{"compound": "F-terminated amorphous Al₂O₃ (7.2 F nm⁻²)", "system": "methoxo(methyl)bis(methylcyclopentadienyl)hafnium adsorbed, surface cell area 2.22 nm²", "method": "r²SCAN+rVV10", "remark": "one patch of a glass that a learned potential made; the slab has a lower form", "shortest distance from the molecule's O to the surface's Al [Å]": 1.84, "elongation of the molecule's most stretched Hf-O bond on adsorption [%]": 12, "net Bader charge of the adsorbed molecule [e]": 0.06}